Computed values

Crystal, Symmetry, System, Theory, Result
RuSn11O24, "Pmmm, no. 47", -, HSEsol, density 7.09 g/cm³; energy above competing phases 8 meV/atom
Ga8Ti12PN3, "R32, no. 155", no spin, r²SCAN, computed band gap 0.00 eV
Ba7NiTa16O48, Cm, no spin, B3LYP, density 6.79 g/cm³
Ti4TaC4, C2/m, -, r²SCAN, volume 11.5 Å³ per atom